Calculated properties

| compound | system | method | remark | log10 of the defect's diffusivity in cm²/s (at 300 °C, Fermi level at the conduction band minimum, with trapping at charge -1) |
|---|---|---|---|---|
| interstitial H in a-InGaZnO₄ cooled at a rate of 270 K ps⁻¹ | 168-atom sample no. 6 | r2SCAN + transition-state theory | a learned potential made the glass; the activation energy is too high, to judge by measurements | -13.2 |